Simulation summary

crystal & space group & case & functional & remark & surface energy γ [J m⁻²] \\
\hline
(10$\bar{1}$0)-oriented Rb$_{2}$NaRhCl$_{6}$ surface & P$\bar{3}$m1, No. 164 & 18.0 Å slab & HSE & - & 0.10 \\
(010)-oriented Cs$_{2}$TeO$_{2}$F$_{4}$ surface & C2/m, No. 12 & 12.5 Å slab & GGA-PBEsol & - & 0.21 \\
(110)-oriented ZrPd$_{5}$In$_{4}$ surface & P4/mmm, No. 123 & 9.4 Å slab & r²SCAN+SOC & doubtful: it includes the strain energy of another functional's geometry & 0.92 \\
Co3Cu5 & R-3m & (11-20) surface, 6.2 Å film & MEAM (force field) & - & 1.62 \\
(100)-oriented SrNi$_{2}$Si$_{2}$N surface & I4/mmm, No. 139 & 7.6 Å slab & HSE & doubtful: it includes the strain energy of another functional's geometry & 1.38 \\
(11$\bar{2}$0)-oriented VFeSb surface & P6$_{3}$/mmc, No. 194 & 6.5 Å slab & GGA-PBEsol & doubtful & 1.32 \\
(100)-oriented YCoSn surface & Pnma, No. 62 & 14.4 Å slab & MACE-MPA-0 (machine-learned potential) & - & 1.36 \\
(11$\bar{2}$0)-oriented Sc$_{2}$PBi surface & R3m, No. 160 & 7.4 Å slab & GGA-PBEsol & - & 1.19 \\
(010)-oriented ordered Hg$_{0.5}$Zn$_{0.5}$S$_{0.25}$Te$_{0.75}$ surface & Cm, No. 8 & 8.7 Å slab & GGA-PBEsol & - & 0.19 \\
(110)-oriented WPt$_{4}$ surface & I4/m, No. 87 & 4.4 Å slab & r²SCAN+D3(BJ)-ATM+SOC & doubtful: it includes the strain energy of another functional's geometry & 2.61 \\
(100)-oriented Rh$_{3}$Pt$_{7}$ surface & C2/m, No. 12 & 6.9 Å slab & r²SCAN & - & 2.20 \\
(10$\bar{1}$0)-oriented Hf$_{2}$ZrMo$_{3}$N$_{6}$ surface & P$\bar{6}$2m, No. 189 & 13.2 Å slab & PET-OMat-S (machine-learned potential) & - & 1.87 \\
NiGaO3 & R-3 & (110) surface, 8.0 Å film & HSE & doubtful: it includes the strain energy of another functional's geometry & 1.14 \\
(0001)-oriented Ti$_{3}$Mo$_{2}$ surface & R$\bar{3}$m, No. 166 & 4.6 Å slab & MACE-MPA-0 (machine-learned potential) & - & 1.94 \\
Ti3VC2N2 & C2/m & (010) surface, 7.5 Å film & PET-OMat-S (machine-learned potential) & - & 2.71 \\
(10$\bar{1}$1)-oriented W$_{7}$Cr$_{6}$ surface & R$\bar{3}$m, No. 166 & 4.1 Å slab & GGA-PBEsol & - & 3.68 \\
PdSn & Pnma & (110) surface, 8.3 Å film & r²SCAN & - & 1.16 \\
AgTeSe4 & P2/c & (010) surface, 7.9 Å film & optPBE-vdW & doubtful: it includes the strain energy of another functional's geometry & 0.41 \\
(100)-oriented TaMo$_{3}$ surface & C2/m, No. 12 & 6.3 Å slab & GGA-PBEsol & - & 3.70 \\
(100)-oriented ScGeTaO$_{6}$ surface & P4$_{2}$nm, No. 102 & 9.3 Å slab & GGA-PBEsol & - & 1.09 \\
(0001)-oriented Mn$_{2}$Ga$_{2}$Si surface & P$\bar{3}$m1, No. 164 & 10.0 Å slab & SevenNet-0 (machine-learned potential) & - & 1.24 \\
Y3Zn2Al3 & Cmcm & (110) surface, 8.1 Å film & vdW-DF-cx & doubtful: it includes the strain energy of another functional's geometry & 1.73 \\
(100)-oriented PbCdSnTe$_{3}$ surface & Imm2, No. 44 & 8.8 Å slab & DFT-LDA & doubtful: it includes the strain energy of another functional's geometry & 0.48 \\
(10$\bar{1}$0)-oriented LaY$_{2}$In$_{6}$ surface & P6/mmm, No. 191 & 14.7 Å slab & r²SCAN & - & 0.73 \\
Ta2AlC MAX phase & P63/mmc & (10-10) surface, 13.3 Å film & HSEsol+SOC & doubtful: it includes the strain energy of another functional's geometry & 3.45 \\
(100)-oriented Hf$_{2}$Nb$_{2}$CN$_{2}$ surface & Imm2, No. 44 & 11.0 Å slab & r²SCAN+SOC & doubtful: it includes the strain energy of another functional's geometry & 1.74 \\
SbPS4 & C2221 & (110) surface, 5.4 Å film & HSE & - & -0.03 \\
(100)-oriented Sr$_{2}$HfS$_{4}$ surface & Pbam, No. 55 & 18.2 Å slab & GGA-PBEsol & - & 0.87 \\
(110)-oriented VRu$_{2}$Ga surface & Fm$\bar{3}$m, No. 225 & 4.2 Å slab & r²SCAN+SOC & - & 2.44 \\
PbS2 & Pnnm & (010) surface, 10.5 Å film & HISS & doubtful: it includes the strain energy of another functional's geometry & 0.18 \\
(101)-oriented Ag$_{3}$Cu$_{7}$ surface & P4/mmm, No. 123 & 8.4 Å slab & DFT-LDA & doubtful: it includes the strain energy of another functional's geometry & 1.72 \\
Zr3Fe & Cmcm & (100) surface, 6.5 Å film & HSE & doubtful: it includes the strain energy of another functional's geometry & 1.77 \\